Simulation summary

4H-SiC, complex of vanadium at the Si position and Al at the Si position, 4H polytype, charge -1, spin 1/2, on the hexagonal site of Si and the quasi-cubic site of Si, about Cs symmetry, nucleus: Si with 4 C at 1.86 to 1.89 Å, 3.1 Å from the atom with the most spin, mean of 4 alike / PBEsol on HSE06 geometries / Voronoi spin population of the atom 0.010 electrons